Simulation summary

| Formula | Symmetry | System | Method | Result | measured |
|---|---|---|---|---|---|
| CuPt-ordered In0.5Ga0.5As | R3m, No. 160 | +2.4% biaxial strain in the (0001) plane, other dimensions held | LDA | total energy per atom referenced to zero strain 13.14 meV atom⁻¹; mean in-plane stress (negative in compression) 3.319 GPa | - |
| TiO2 (titanium oxide) | P6_222, No. 180 | - | GGA-PBE | lowest q = 0 optical phonon frequency ν_opt (minus sign if imaginary) 12.80 cm^-1; ε_∞ (isotropic average) 3.657; long-wavelength refractive index n_∞ averaged over polarisation directions 1.912; birefringence n_∥ − n_⊥ relative to the optic axis 0.036 | TiO2 (phase not stated): refractive index = 2.72 (powder, at 589 nm, pigment); TiO2 (rutile, P42/mnm): electronic permittivity = 7.37 (weighted mean over directions), size of the birefringence = 0.287 (mean value) |